DFT results

compound	space group	system	method	optical absorption edge taken at α = 1 μm⁻¹ [eV]	static refractive index in the independent-particle approximation
ordered In$_{0.75}$Ga$_{0.25}$P	P-43m	gap: name G₀W₀ from r²SCAN gap 1.637 direct_gap 1.637, wavelength: 589	Independent particles on r²SCAN's bands	1.68	3.01